Calculated properties

compound & symmetry & method & result \\
\hline
CaAu4InGa2 & R-3m & DFT (r2SCAN) & resistivity times mean free path along worst axis 25.2 ×10⁻¹⁶ Ω m² \\
La2IrPtIn4 & Amm2 & DFT (r2SCAN) & resistivity times mean free path along worst axis 20.3 ×10⁻¹⁶ Ω m² \\
Sr3La2YTe6 & C2/m & r²SCAN+rVV10 & resistivity times mean free path along worst axis 35.9 ×10⁻¹⁶ Ω m² \\
SrLaIn6 & Pmm2 & DFT (r2SCAN) & resistivity times mean free path along worst axis 40.8 ×10⁻¹⁶ Ω m² \\
Sc2NiRu5B2 & P4/mbm & DFT (r2SCAN) & resistivity times mean free path along worst axis 19.4 ×10⁻¹⁶ Ω m² \\
RhGa3 & Cmcm & DFT (r2SCAN) & resistivity times mean free path along worst axis 21.7 ×10⁻¹⁶ Ω m² \\
Ba3Au4Si4 & C2/m & DFT (r2SCAN) & resistivity times mean free path along worst axis 27.7 ×10⁻¹⁶ Ω m² \\
SrPd2Si2 & I4/mmm & DFT (r2SCAN) & resistivity times mean free path along worst axis 11.9 ×10⁻¹⁶ Ω m² \\
YPd2Ga5 & Immm & DFT (r2SCAN) & resistivity times mean free path along worst axis 16.2 ×10⁻¹⁶ Ω m² \\
Ag3Zn2 & C2/m & DFT (r2SCAN) & resistivity times mean free path along worst axis 11.2 ×10⁻¹⁶ Ω m² \\
AlB2-type ytterbium disilicide & - & DFT (r2SCAN) & resistivity times mean free path along worst axis 22.8 ×10⁻¹⁶ Ω m² \\
ScRh3Sb2 & C2/m & DFT (r2SCAN) & resistivity times mean free path along worst axis 64.0 ×10⁻¹⁶ Ω m² \\
K3In2Bi2 & Immm & r²SCAN+rVV10 & resistivity times mean free path along worst axis 462 ×10⁻¹⁶ Ω m² \\
Sc2HfZr4 & R3m & DFT (r2SCAN) & resistivity times mean free path along worst axis 29.7 ×10⁻¹⁶ Ω m²; spin polarisation of current -5 % \\
Y3Ge2Se & Immm & DFT (r2SCAN) & resistivity times mean free path along worst axis 33.7 ×10⁻¹⁶ Ω m² \\
B19 AuCd & - & DFT (r2SCAN) & resistivity times mean free path along worst axis 10.7 ×10⁻¹⁶ Ω m² \\